Calculated properties

Crystal  Case  Method  Remark  Activation energy of the reverse reaction from the separately adsorbed products [eV]
HCOOH* + Cl* → HCOO* + HCl* on Mo(321) (7.2 Cl/nm² precoverage)  1.11 nm² cell  r2SCAN+rVV10//rev-vdW-DF2  the same calculation in rev-vdW-DF2 missed its lab check on clean surfaces' barriers; the barrier may be too high, as the path starts above the reactants' lowest state; the layer rearranges into a higher form than its reference, and a lower one may exist  0.54
CH3CH2I* → CH2CH2I* + H* on Ru(0001) precovered with 4.9 C2H5/nm²  1.02 nm² cell  r2SCAN+rVV10//rev-vdW-DF2  the same calculation in rev-vdW-DF2 missed its lab check on clean surfaces' barriers; an adsorbed state may be short-lived; the layer has a lower arrangement that the search missed; the barrier may be too high, as the path starts above the reactants' lowest state; the search may have missed a lower arrangement of the layer  0.72
H transfer to the surface (Si2H6* → SiH3SiH2* + H*) on the Si-terminated Mo3Si(110) slab with a preadsorbed F layer of 17.7 atoms nm⁻²  1.35 nm² cell  optB88-vdW//rev-vdW-DF2  the same calculation in rev-vdW-DF2 missed its lab check on clean surfaces' barriers; the surface itself rearranges; the layer rearranges into a higher form than its reference, and a lower one may exist; an adsorbed state may be short-lived  1.06